First-principles data

## wurtzite gallium mononitride (P6_3mc, no. 186), +2% biaxial strain in the (10-10) plane, other dimensions held
PBEsol results
static dielectric constant κ: 11.2
lab value: unstrained GaN (P63mc): static permittivity = 9 (300 K)

## Ba3Bi2O5Se (P4/mmm)
PBEsol results
E_f: -1.90 eV atom⁻¹

## MoGa3 (Pm-3m)
AM05 results
electronic density of states near the Fermi level (within about 0.2 eV): 0.806 states/eV per atom
⟨v_F⟩: 4.064 10⁵ m/s
spin polarisation in the vicinity of the Fermi level: 4.85 %
maximum atom-resolved spin moment: 0.768 μ_B

## ordered ZnSe0.75Te0.25 (R3m, no. 160)
BEEF-vdW results
C13: 27.31 GPa
C33: 94.94 GPa
C44: 21.22 GPa
VRH Poisson's ratio: 0.287
speed of sound (longitudinal, polycrystalline): 4.015 km/s
shear sound speed (polycrystalline): 2.196 km/s

## Hf3S5Se (Cm)
r²SCAN+D3(BJ) results
minimum optical phonon frequency ω_min at the Γ point (imaginary modes negative): 53.06 cm⁻¹

## InZnTlI2Br4 (C2, no. 5)
rev-vdW-DF2 results
calculated minimum direct band gap: 1.863 eV

## Al3MoHf2 (R-3m, no. 166)
HSE06 results
remark: doubtful: it includes the strain energy of another functional's geometry
E_f: -0.45 eV atom⁻¹

## NiCo2Al (P4/mmm, no. 123)
rVV10 results
magnetic moment: 0.71 μB/atom